DFT results

Compound  System  Theory  Remark  Initial-state C 1s CLS vs. C with 2 O and one C as nearest neighbors in AcOH vapor [eV]
bare Cu2O(111)  C atom (bonded to 2 O and C) of intact adsorbed acetic acid, coverage 0.81 per nm²  r2SCAN ΔSCF on r2SCAN+rVV10 geometries  not checked against measurements; another termination may be more stable; the surface is metastable, as it has a lower form; includes a rearrangement of the slab  1.46